First-principles data

KGa3F8 [P4/nmm] by r2SCAN+rVV10 => calculated VBM–CBM gap 3.85 eV
trigonal Cr4Ge2O9Cl2 [#150] by r2SCAN+U+rVV10 => magnetic moment 0.00 μB per atom
trigonal Y2RhPt5 [#164] by r²SCAN => elastic shear modulus 79 GPa, modulus of elasticity in tension 207 GPa
KPb4Sn10MoTe16 [P4/mmm] by r2SCAN+rVV10 => volume per atom 32.3 Å^3/atom
cubic La2BeGeO6 [#225] by r²SCAN => calculated VBM–CBM gap 4.15 eV
(100)-oriented tetragonal Al5GeP4 surface [#119] by GGA-PBEsol => workfunction 4.77 eV
rhombohedral Ni2O3 [#148] by r²SCAN => largest site-resolved magnetic moment 1.47 μ_B, spontaneous magnetization 0.00 T, energy by which FM order is favored over the best competing order -19.2 meV per magnetic atom
BaGe3O7 [P21] by HSE => magnetic moment 0.00 μB per atom
tetragonal Sr3LaO4 [#123] by r2SCAN+rVV10 => volume per atom 16.9 Å^3/atom
orthorhombic CsBa5Ti17NbSb24 [#42] by r2SCAN+rVV10 => degree of elongation of the equilibrium particle shape 1.08, flatness of the minimum-surface-energy crystal shape 3.37, area fraction of the dominant facet family in the Wulff shape 65 %, average surface energy γ_avg of the Wulff particle 0.56 J/m², formation energy at a particle size of 5 nm -0.593 eV per atom, degree of sphericity of the equilibrium crystal habit 0.70
cubic LuCo [#221] by r²SCAN => theoretical density 11.04 g/cm3, energy relative to competing phases -50 meV/atom, cohesive energy per atom 4.74 eV per atom, DOS(EF) 0.31 per eV per atom
monoclinic CsTa3Te3 [#11] by r2SCAN+rVV10 => volume per atom 30.7 Å^3/atom
monoclinic Bi2Cr5O18 [#5] by r2SCAN+rVV10 => calculated monolayer Eg,dir − Eg 0.11 eV, monolayer ionization potential 9.01 eV, vacuum level difference across the freestanding monolayer 0.00 eV, calculated band gap increase from bulk to freestanding monolayer -0.04 eV, net sheet magnetisation of a free-standing layer 0 μB per nm²
orthorhombic W2FeGe6 [#71], isolated As solute atom by r²SCAN => As solution energy E_sol 0.28 eV, enthalpy of solution of As at saturation 0.44 eV, change in crystal volume on incorporating a single arsenic impurity 2.5 Å³, enthalpy of solution at saturation relative to that from the pure element 0.16 eV
orthorhombic CaPt [#63] by r²SCAN => volume per atom 22.8 Å^3/atom
monoclinic FeAl(AsO4)2 [#12] by r2SCAN+U => E_form -1.89 eV per atom